MACE-MPA-0 (machine-learned potential) gives Sc3BiO6 (R32, no. 155) (R3 order with 38% unlike pairs) a S-wave velocity of the polycrystalline material of 3.323 km/s and a ΘD (elastic) of 469.2 K.
GGA-PBE predicts that LuYAl2O6 (Imm2, no. 44) has a S-wave velocity of the polycrystalline material of 3.792 km/s and a ΘD (elastic) of 577.8 K.
GGA-PBEsol predicts that CsSnClI2 (Pmmm, no. 47) has a S-wave velocity of the polycrystalline material of 1.290 km/s and a ΘD (elastic) of 125.3 K.
GGA-PBE gives MgZn5O6 (Cm, no. 8) a S-wave velocity of the polycrystalline material of 2.887 km/s and a ΘD (elastic) of 418.0 K.
PET-MAD-S 1.6 (machine-learned potential) predicts that TaHfW2N4 (Cm, no. 8) has a S-wave velocity of the polycrystalline material of 3.519 km/s and a ΘD (elastic) of 527.8 K.
GFN1-xTB (tight binding) gives ordered Si0.5Ge0.5 (Imm2, no. 44) a S-wave velocity of the polycrystalline material of 3.291 km/s and a ΘD (elastic) of 383.5 K.
GGA-PBEsol gives Cu3Ni (Pm-3m, no. 221) (remark: doubtful) a S-wave velocity of the polycrystalline material of 2.529 km/s and a ΘD (elastic) of 380.1 K.
GGA-PBEsol gives CdBeSSe (Pmm2) a S-wave velocity of the polycrystalline material of 2.484 km/s and a ΘD (elastic) of 303.2 K.
PET-OMAD-S (machine-learned potential) gives Ta4BC (P4/mcc) a S-wave velocity of the polycrystalline material of 3.001 km/s and a ΘD (elastic) of 422.3 K.
MACE-MPA-0 (machine-learned potential) predicts that HfTaMoC3 (P-3m1, no. 164) (P-3m1 order with 33% unlike pairs) has a S-wave velocity of the polycrystalline material of 3.998 km/s and a ΘD (elastic) of 589.4 K.
GGA-PBE predicts that β-quartz SiO2 has a S-wave velocity of the polycrystalline material of 3.534 km/s and a ΘD (elastic) of 493.8 K. In the lab, it shows a transverse speed of sound of 4.015 km/s (β-quartz, single crystal, 1000 K, Hill average from single-crystal constants, resonance). In the lab, SiO2 (amorphous) shows a Debye temperature of 498.5 K (298 K, from elastic constants, ultrasonic pulse).
r²SCAN predicts that B4P2AsSb (Cm, no. 8) has a S-wave velocity of the polycrystalline material of 5.394 km/s and a ΘD (elastic) of 736.6 K.
r²SCAN gives GeZrO4 (Cmmm, no. 65) a S-wave velocity of the polycrystalline material of 4.469 km/s and a ΘD (elastic) of 664.2 K.
MACE-MPA-0+D3(BJ) (machine-learned potential) predicts that Na2BiSbO4 (P1, no. 1) has a S-wave velocity of the polycrystalline material of 2.098 km/s and a ΘD (elastic) of 280.6 K.
MACE-MPA-0+D3(BJ) (machine-learned potential) predicts that AgInSTe (P1, no. 1) (P1 order with 58% unlike pairs) has a S-wave velocity of the polycrystalline material of 1.373 km/s and a ΘD (elastic) of 151.0 K.
MACE-MPA-0 (machine-learned potential) gives RuCoAl2 (I4mm, no. 107) a S-wave velocity of the polycrystalline material of 4.107 km/s and a ΘD (elastic) of 581.7 K.